- rock-salt GaTe (space group Fm-3m), (110) surface, 4.1 Å film: DFT (PBEsol) mean density of states in a window of roughly ±0.2 eV centred on E_F 0.398 states/eV per atom
- Y3AuZn2(11-20) surface (space group #164), 12.5 Å film: r2SCAN+SOC mean density of states in a window of roughly ±0.2 eV centred on E_F 0.724 states/eV per atom
- MgSnP, (10-11)-oriented film, about 8 Å thick (on the ordered crystal's own axes): DFT (LDA) mean density of states in a window of roughly ±0.2 eV centred on E_F 0.465 states/eV per atom
- Hf3Zr3GaSb2(10-10) surface (space group #189), 19.5 Å film: GAM mean density of states in a window of roughly ±0.2 eV centred on E_F 0.796 states/eV per atom
- Nb4VC5(110) surface (space group #12), 5.9 Å film: DFT (r2SCAN) mean density of states in a window of roughly ±0.2 eV centred on E_F 0.493 states/eV per atom
- CrIr3(311) surface (space group #221), 4.6 Å film: DFT (r2SCAN) (remark: doubtful) mean density of states in a window of roughly ±0.2 eV centred on E_F 0.995 states/eV per atom, spin polarization near the Fermi level 24.89 %, maximum local spin moment 3.204 μB
- TiMo4 (space group R-3m), (0001) surface, 4.5 Å film: optB86b-vdW mean density of states in a window of roughly ±0.2 eV centred on E_F 1.393 states/eV per atom
- NiAu4Ag (space group P4/mmm), (110) surface, 8.1 Å film: DFT (r2SCAN) mean density of states in a window of roughly ±0.2 eV centred on E_F 0.681 states/eV per atom